Simulation summary

Sc5TiW2Zn4 in I4mm, No. 107 was studied in GGA-PBEsol, where its calculated Eg equals 0.00 eV.